Computed values

DFT (r2SCAN) run on PbGeSi14 (space group P-4m2) finished: ΔE_f = 0.1 eV atom⁻¹
DFT (LDA) run on zinc-blende HfC finished: ΔE_f = -0.3 eV atom⁻¹; vs expt.: HfC (fcc metal sublattice, Fm-3m): formation enthalpy -208 kJ/mol, or -1.08 eV/atom (298 K)
DFT (PBE) run on hexagonal Ag₆BSi₂ (space group P-62m) finished: ΔE_f = 0.4 eV atom⁻¹
MACE-MPA-0 (machine-learned potential) run on orthorhombic PbHg₂SeTe₂ (space group Imm2) finished: ΔE_f = -0.2 eV atom⁻¹
MACE-MPA-0 (machine-learned potential) run on Zn4ZrN2As2 (space group P4/mmm) finished: ΔE_f = -0.3 eV atom⁻¹
PET-OMat-S (machine-learned potential) run on Al3Zn (space group Pm-3m) finished: ΔE_f = 0.0 eV atom⁻¹
PET-OMat-S (machine-learned potential) run on monoclinic NbAs₂ (space group C2/m) finished: ΔE_f = -0.5 eV atom⁻¹
MACE-MPA-0 (machine-learned potential) run on Hf2ZrGeO8 (space group I-42m) finished: ΔE_f = -3.2 eV atom⁻¹
SevenNet-l3i5 (machine-learned potential) run on MoAg (space group Cmme) (remark: doubtful: it relaxed to a cell whose proportions differ from the given one's by over 8%) finished: ΔE_f = 0.2 eV atom⁻¹
DFT (PBE) run on hexagonal HfNbN₂ (space group P-6m2) finished: ΔE_f = -1.4 eV atom⁻¹
DFT (r2SCAN) run on trigonal Rb₂AgI₃ (space group P-3m1) finished: ΔE_f = -1.3 eV atom⁻¹
PET-OMat-S (machine-learned potential) run on Cu5AuSn2 (space group Amm2) finished: ΔE_f = 0.0 eV atom⁻¹
DFT (PBEsol) run on ZrMoTe8 (space group P422) finished: ΔE_f = -0.4 eV atom⁻¹
DFT (PBE) run on trigonal GeSi₄C₅ (space group P3m1) finished: ΔE_f = -0.1 eV atom⁻¹
DFT (r2SCAN) run on monoclinic CoPtNi₂Si₄ (space group Pm) (remark: doubtful: it includes the strain energy of another functional's geometry) finished: ΔE_f = -0.5 eV atom⁻¹
DFT (PBEsol) run on zinc-blende SnGe finished: ΔE_f = 0.0 eV atom⁻¹
DFT (PBE) run on monoclinic VMoTe₄ (space group P2/m) (remark: doubtful: it includes the strain energy of another functional's geometry) finished: ΔE_f = -0.2 eV atom⁻¹
DFT (PBEsol) run on tetragonal PbSn₄S₂Te₃ (space group I4mm) finished: ΔE_f = -0.3 eV atom⁻¹
PET-OMat-S (machine-learned potential) run on monoclinic MgZn₃S₄ (space group Pm) finished: ΔE_f = -1.0 eV atom⁻¹
MACE-MPA-0 (machine-learned potential) run on monoclinic Pb₂HgZnS₄ (space group Cm) finished: ΔE_f = -0.4 eV atom⁻¹
DFT (PBEsol) run on tetragonal ZrHfSe₄ (space group P-4m2) finished: ΔE_f = -1.1 eV atom⁻¹
DFT (PBEsol) run on rhombohedral Mg₂Zn₃Se₅ (space group R3m) finished: ΔE_f = -0.9 eV atom⁻¹
PBE+D3(BJ) run on CaPbF4 (space group P4/nmm) finished: ΔE_f = -3.0 eV atom⁻¹
DFT (PBE) run on cubic GaAlSb₂ (space group F-43m) finished: ΔE_f = -0.2 eV atom⁻¹
DFT (PBEsol) run on Mg8S5Se3 (space group P3m1) finished: ΔE_f = -1.3 eV atom⁻¹
DFT (LDA) run on PtAgIn4 (space group P4/mmm) (remark: doubtful: it includes the strain energy of another functional's geometry) finished: ΔE_f = -0.1 eV atom⁻¹
DFT (LDA) run on monoclinic Ta₂Mo₂S₅Se₃ (space group Pm) (remark: doubtful: it includes the strain energy of another functional's geometry) finished: ΔE_f = -1.1 eV atom⁻¹
DFT (PBE) run on beta-MnB, spins ferromagnetic finished: ΔE_f = -0.5 eV atom⁻¹; vs expt.: MnB (orthorhombic, Pnma): formation enthalpy -75.3 kJ/mol, or -0.39 eV/atom (298.15 K)
DFT (PBE) run on tetragonal Sn₂GeSiO₈ (space group I-4) finished: ΔE_f = -1.7 eV atom⁻¹
DFT (r2SCAN) run on BaCaZr2O6 (space group P4/mmm) finished: ΔE_f = -3.5 eV atom⁻¹
SCAN run on orthorhombic ScFePd (space group Imma) (remark: doubtful: it includes the strain energy of another functional's geometry) finished: ΔE_f = -0.5 eV atom⁻¹
AM05 run on trigonal LaYO₃ (space group P-3m1) (remark: doubtful: it includes the strain energy of another functional's geometry) finished: ΔE_f = -3.6 eV atom⁻¹